Calculated properties

- aqueous cleavage of the Si-H bond of SiH(SiH3)2-H (a cluster model of silicon) by water (helped by ethylenediamine), 3 further explicit waters, etchant at 1 mol/L, associative path: ωB97M-V/SMD//B3LYP-D4 (remark: this method missed its lab check) Gibbs free energy barrier at 25 °C (largest rise from the reactants or any preceding minimum) 85.2 kJ/mol, base-10 logarithm of the per-bond Eyring rate in s⁻¹ at 25 °C and an etchant concentration of 1 mol L⁻¹ -2.1, log_10 of the per-bond second-order Eyring rate constant (M⁻¹ s⁻¹) at 25 °C in the dilute limit -2.1
- β-Si₃N₄ (0001) surface with NH₂ and NH densities of 6.0 and 6.0 nm⁻², respectively, reaction N-H* + HfCl4 → N-HfCl3* + HCl (first ligand exchange), 1.50 nm² cell: r²SCAN+rVV10 (remark: not checked against measurements) E(separated products) − E(separated reactants) -0.21 eV, reaction energy at the most stable site found, from separated reactants to separated products -0.71 eV, pre-desorption reaction energy, from separated reactants to adsorbed products -0.66 eV, desorption energy of the gaseous product 0.45 eV
- lanthanum-doped zinc blende GaN, 4.17 at.% on the cation sublattice, stress-free, one quasi-random Ga46La2N48 cell: LDA (remark: not checked against measurements) a 4.499 Å
- Si(CH3)(OCH(CH2N(CH3)2)(CH3)) adsorbed on Ni(111): rev-vdW-DF2 q_Bader(ads) 0.41 e, ΔΦ (after minus before adsorption) at one adsorbate per 0.85 nm² -1.34 eV, upper end of the adsorbate's harmonic vibrational spectrum 3046 cm-1
- thermal ALD of Rh on Rh(111) from [RhCl(PF3)2]2, then chd, doses: 10 Pa for 2 s then 100 Pa for 10 s, with 5 s purges, chd: 1,3-cyclohexadiene: a mean-field microkinetic model on r²SCAN+rVV10//rev-vdW-DF2 (worse than guessing on published processes) (remark: this model missed its lab check; the slab's lower magnetic state isn't used; the window has gaps) T_low of the atomic layer deposition window, scanned from 50 to 400 °C 125 °C, upper edge of the ALD window within the scanned range of 50 to 400 °C 225 °C
- clean Cu(111), Cl atom (in ClIn; bonded to In) of reacted InCl3 (split into ClIn (on Cu) and 2 × Cl (on Cu)), coverage 1.14 per nm²: RPBE ΔSCF on r²SCAN+rVV10 geometries (remark: not checked against measurements; other products may be lower; a charge-transfer final state, so the main line may lie higher) Cl 2p3/2 BE shift (after adding the work function of the surface without adsorbates, reference: Cl attached to In in InCl₃ vapor) -3.06 eV
- ZnO (space group P63mc) doped with 2.6×10²¹ cm⁻³ Lu (6.25% of the Zn sublattice), periodic array of neutral dopants, at the undoped r2SCAN lattice, no spin-orbit coupling: r²SCAN (remark: not checked against measurements) number of conduction electrons per impurity atom 1
- Al₀.₆₇Sc₀.₃₃N:Ti with compensating cation vacancies, layered hexagonal with the layers fixed flat, cation-site fractions 18.8% Ti and 6.25% vacant, stress-free, one quasi-random Al20Sc16Ti9N48 cell: r²SCAN+rVV10 (remark: not checked against measurements) a 3.470 Å, cell parameter c 4.313 Å